PdSrO₂ (space group Cmme) by DFT-r2SCAN → absorption of a small sphere in water (400 to 700 nm) 12 μm²/μm³, absorption of a small sphere in water (700 to 1350 nm) 11 μm²/μm³
Pd₃Ru₃Nb₂ (space group Pmmm) by DFT-r2SCAN → field gradient Vzz (Nb) 0.72 ×10²¹ V/m², field gradient's asymmetry (Nb) 0.92, quadrupole coupling size (Nb) 5.56 MHz, highest NQR line (Nb) 0.859 MHz
Al₂Ba₃Te₆ (space group C2/c) by r2SCAN+rVV10 → elastic constant (C46) -1.0 GPa
Ac₂CeK₃O₆ (space group C2/m) by r2SCAN+U → electrons per atom (filled shells, K 3p) 5.9, band centre from the valence band top (filled shells, K 3p) -15.32 eV, electrons per atom (filled shells, Ce 5d) 1.2, band centre from the valence band top (filled shells, Ce 5d) -4.15 eV, electrons per atom (filled shells, Ce 4f) 1.2, band centre from the valence band top (filled shells, Ce 4f) -0.39 eV
SnIn₅Ca₆ (space group Cmmm) by DFT-r2SCAN → absorption of a small sphere in water (400 to 700 nm) 24 μm²/μm³, absorption of a small sphere in water (700 to 1350 nm) 5.3 μm²/μm³
MnTiAs₂ (space group P3̄m1) by r2SCAN with spin–orbit coupling → magnetic anisotropy constant -0.54 MJ/m³, magnetic anisotropy energy -0.24 meV per magnetic atom, spin magnetisation 0.70 T
Ta₂BiK₃O₉ (space group P3̄m1) by DFT-r2SCAN → hole mass (in the ab plane) 2.0 m_e, hole mass (along c) 2.0 m_e
ZrTi2O6 (space group Cm) by r2SCAN with spin–orbit coupling → valence spin splitting 0.00 meV, conduction spin splitting 0.00 meV
Tl₃RbF₆ (space group P2₁/c) by DFT-r2SCAN → energy above hull 8 meV/atom, cohesive energy 3.43 eV/atom, density 6.58 g/cm³, formation energy with spin-orbit coupling -2.148 eV/atom
Ca2Pd3PtSi4 (space group P-4m2) by DFT-r2SCAN → elastic constant (C11) 172 GPa, elastic constant (C12) 59.4 GPa, elastic constant (C13) 108 GPa, elastic constant (C33) 170 GPa, elastic constant (C44) 48.9 GPa, elastic constant (C66) 18.8 GPa
C₂₀H₂₆CoF₈N₄O₁₀ (space group P1̄) by r2SCAN+rVV10 → formation energy -0.66 eV per atom
Sr8PtAg2 (space group C2/m) by DFT-r2SCAN → plasma frequency 2.17 eV, rms Fermi velocity 3.20 ×10⁵ m/s, resistivity times mean free path 36.4 ×10⁻¹⁶ Ω m², lowest plasma frequency 1.86 eV, highest plasma frequency 2.48 eV, resistivity times mean free path along best axis 29.3 ×10⁻¹⁶ Ω m²